Simulation summary

Formula; Space group; System; Theory; HSE06+MBD chain binding energy [meV/Å]
monoclinic AsSe₂; P2₁; scheme: MBD, parts: chains; HSE06+MBD (on r2SCAN+rVV10's structures); 177